{"compound": "a-InGaZnO4 at a low density of 5.53 g/cm³", "system": "O atom (bonded to 1 In, 1 Ga and 1 Zn; 2.71 Å from the defect) at an O vacancy (charge 0; the missing O was bonded to 1 In, 2 Ga and 1 Zn; nearest metals Zn at 1.5 Å, Ga at 1.7 Å, Ga at 2.3 Å, In at 2.4 Å and Ga at 3.7 Å)", "method": "LAK on r²SCAN geometries", "remark": "such values missed their lab check; a learned potential made the glass", "¹⁷O NMR quadrupolar coupling parameter C_Q [MHz]": 3.99}